First-principles data

At the DFT (PBEsol) level, B2 BeTi shows an elastic shear modulus of 79.7 GPa and an E-modulus of 199 GPa.

According to r2SCAN+rVV10, TaLaON₂ perovskite(101) surface in Imma has a specific surface energy of 1.74 J/m2.

According to r2SCAN+rVV10, cubic Pd₃CoY₄Sb₄(111) surface in P4̄3m has a specific surface energy of 1.59 J/m2.

According to r2SCAN meta-GGA, LiMgCr6GaC3 in Ama2 has a density ρ of 5.09 g cm⁻³, a decomposition energy (negative if stable) of 115 meV/atom, a cohesive energy per atom of 4.11 eV atom⁻¹ and a total DOS at the Fermi energy of 0.44 per eV per atom.

At the r2SCAN+rVV10 level, monoclinic CuBa₅C₂O₂ in Pm shows a density ρ of 4.67 g cm⁻³, a decomposition energy (negative if stable) of 56 meV/atom, a cohesive energy per atom of 4.77 eV atom⁻¹ and a total DOS at the Fermi energy of 0.20 per eV per atom.

At the r2SCAN+rVV10 level, trigonal AlHgSiSb₃ in P3m1 shows a density ρ of 6.21 g cm⁻³, a decomposition energy (negative if stable) of 67 meV/atom, a cohesive energy per atom of 2.96 eV atom⁻¹ and a total DOS at the Fermi energy of 0.14 per eV per atom.

At the r2SCAN+rVV10 level, triclinic WSnO₅ in P1̄ shows a calculated bandgap of 2.41 eV.

At the r2SCAN meta-GGA level, cubic IrMg₃O₆ in Ia3̄ shows an incompressibility of 148 GPa.

At the r2SCAN+U level, monoclinic Ti₃Fe₈O₁₈ in C2/m shows a calculated bandgap of 2.23 eV.

According to HSE06 hybrid DFT, hexagonal GdBrF in P6₃mc has a calculated smallest direct gap of 2.28 eV.

According to r2SCAN+U, cubic Os₄Cu₃O₁₂ in Im3̄ has an incompressibility of 250 GPa.

According to r2SCAN meta-GGA, BaC2 in I-4m2 has a total magnetic moment per atom of 0.00 Bohr magnetons per atom.

According to r2SCAN+rVV10, monoclinic SnGe₂O₅ in P2₁/c has a density ρ of 6.03 g cm⁻³, a decomposition energy (negative if stable) of 59 meV/atom and a cohesive energy per atom of 4.97 eV atom⁻¹.

At the r2SCAN+rVV10 level, monoclinic ZrCa₃O₅ in C2/m shows a density ρ of 3.64 g cm⁻³, a decomposition energy (negative if stable) of 68 meV/atom and a cohesive energy per atom of 6.41 eV atom⁻¹.

At the r2SCAN+rVV10 level, BaIrGa in P4/nmm shows an elastic shear modulus of 22 GPa and an E-modulus of 54 GPa.

At the r2SCAN meta-GGA level, PdHf2O5 in P-1 (no spin) shows a density ρ of 9.52 g cm⁻³, a cohesive energy per atom of 6.81 eV atom⁻¹ and a total DOS at the Fermi energy of 0.076 per eV per atom.